| formula | space group | system | theory | q_Bader(Zn) averaged over 2 atoms 4.1 Å from the defect center [e] | q_Bader(Zn) averaged over 2 atoms 4.4 Å from the defect center [e] | q_Bader(Zn) averaged over 2 atoms 4.5 Å from the defect center [e] | Bader partial charge q on one zinc atom lying 4.7 Å from the defect center [e] |
|---|---|---|---|---|---|---|---|
| wurtzite ZnO | P63mc | Cu on Zn's site next to Si on Zn's site, charge +1 | r2SCAN meta-GGA | 1.27 | 1.28 | 1.28 | 1.27 |